Calculated properties

Compound	Symmetry	Method	Calculated E_gap [eV]
HfIBr2	Amm2	HSEsol	0.79